{"compound": "reaction Ru(cymene)(tmm)* → Ru(tmm)* + cymene* on Ru(0001) precovered with 3.8 NH per nm²", "system": "1.59 nm² cell, cymene: p-cymene, tmm: trimethylenemethane", "method": "harmonic transition-state theory on rev-vdW-DF2", "remark": "this method missed its lab check on clean surfaces' barriers; the path may rise further; any barrier to entering the layer is left out; only an estimate, as no saddle converged; may be too fast, as any rise to the separated fragments isn't counted", "log10 of the probability of reaction per impinging gas molecule at 300 °C, provided the layer does not block it": -6.1}
{"compound": "surface reaction HCHO(ads) → HCO(ads) + H(ads) on Mo(110) precovered with 2.3 ethylcyclopentadienyl groups per nm²", "system": "A = 1.75 nm²", "method": "harmonic transition-state theory on rev-vdW-DF2", "remark": "this method missed its lab check on clean surfaces' barriers; any barrier to entering the layer is left out", "log10 of the probability of reaction per impinging gas molecule at 300 °C, provided the layer does not block it": 0.0}
{"compound": "the reaction Al(CH3)2Cl* → Al(CH3)Cl* + CH3* on Al/Rh-terminated RhAl(110) precovered with 15.8 Rh per nm²", "system": "1.01 nm² cell", "method": "harmonic transition-state theory on RPBE//rev-vdW-DF2", "remark": "no saddle, as the path falls straight to the products; may be too fast, as any rise to the separated fragments isn't counted", "log₁₀ of the surface reaction probability per collision from the gas phase at 300 °C": 0.0}
{"compound": "(CH3)2NNH2* dissociation into N(CH3)2* and NH2* on Rh(111) with 3.0 preadsorbed CH2CHCH2 per nm²", "system": "A = 1.01 nm²", "method": "harmonic transition-state theory on optB88-vdW//rev-vdW-DF2", "remark": "the same calculation in rev-vdW-DF2 missed its lab check on clean surfaces' barriers; any barrier to entering the layer is left out; may be too fast, as any rise to the separated fragments isn't counted", "log10 of the probability of reaction per impinging gas molecule at 300 °C, provided the layer does not block it": -0.1}
{"compound": "the reaction HCOOH* → HCOO* + H* on Ir(211) precovered with 1.6 (EtCp) per nm²", "system": "1.82 nm² cell", "method": "harmonic transition-state theory on rev-vdW-DF2", "remark": "this method missed its lab check on clean surfaces' barriers; any barrier to entering the layer is left out", "log10 of the probability of reaction per impinging gas molecule at 300 °C, provided the layer does not block it": 0.0}
{"compound": "reaction Sc(Me-amd)3* → Sc(CH3NC(CH3)NCH2)(Me-amd)2* + H* on Al/Sc-terminated Al3Sc(111) precovered with 6.9 H per nm²", "system": "2.03 nm² cell, Me-amd: N,N'-dimethylacetamidinate", "method": "harmonic transition-state theory on RPBE//rev-vdW-DF2", "remark": "the layer rearranges into a higher form than its reference, and a lower one may exist; the search may have missed a lower arrangement of the layer; may be too fast, as any rise to the separated fragments isn't counted", "log10 of the probability of reaction per impinging gas molecule at 300 °C, provided the layer does not block it": -30.0}